tetragonal La₂YNi₂B₂N₃ (I4/mmm, No. 139), (100) facet, thickness t = 7.3 Å by HSE06 hybrid DFT -> theoretical bandgap 0.0 eV
SrMgAg, slab cut parallel to the (100) plane, thickness ≈ 8 Å, indices referred to the ordered cell, Au substituted for the outermost Ag by HSE06 hybrid DFT -> theoretical bandgap 0.0 eV
TaSn4S5Se5 (Cm), sheet, 2 layers by HSE06+D3(BJ) -> theoretical bandgap 0.0 eV
monoclinic MgPb₄Se₅ (C2/m, No. 12), (010) facet, thickness t = 8.4 Å by HSE06 hybrid DFT -> theoretical bandgap 1.9 eV
Rb2MnI6 (Fm-3m) by HISS -> theoretical bandgap 0.0 eV
Au3Ag2Zn2 (C2/m), (001) surface, 6.3 Å film by HSE06 hybrid DFT -> theoretical bandgap 0.0 eV
Sc5ZrN6 (C2/m), (010) surface, 14.3 Å film by HSE06 hybrid DFT -> theoretical bandgap 0.0 eV
SbSeCl (P3m1), sheet, 3 layers by rVV10 (remark: doubtful: the gap is so narrow that the bands may be crossed or inverted) -> theoretical bandgap 0.0 eV